Pb-alloyed SrTiO3 perovskite with 6 Pb on the Sr sublattice per 8 formula units, P4mm, one SQS, σij = 0 | r2SCAN+rVV10 (remark: not checked against measurements) | maximum displacement of oxygen atoms from their ideal sites 0.06 Å
perovskite SrZrO3 with 1 W for Zr and 1 Sr vacancy in 8 formula units, lowest arrangement found, stress-free, space group P1 | r2SCAN+rVV10 (remark: not checked against measurements) | maximum displacement of oxygen atoms from their ideal sites 0.51 Å
Sn-alloyed SrHfO3 perovskite with 2 Sn on the Hf sublattice per 8 formula units, P21/m, one SQS, σij = 0 | r2SCAN+rVV10 (remark: not checked against measurements) | maximum displacement of oxygen atoms from their ideal sites 0.44 Å
Zn/Ta co-substituted rutile TiO2 (1 Zn and 2 Ta per 16 f.u., each replacing one Ti), lowest-energy config. found, stress = 0, SG Cm | r2SCAN+rVV10 (remark: not checked against measurements; the rutile cell can't hold a distortion that may lower it) | maximum displacement of oxygen atoms from their ideal sites 0.12 Å